According to rev-vdW-DF2, the reaction CH2CHCH2* + O* → CH2CHCH* + OH* on the Mo(110) surface (remark: this method missed its lab check) has a transition-state energy relative to the separately adsorbed reactants of 1.36 eV.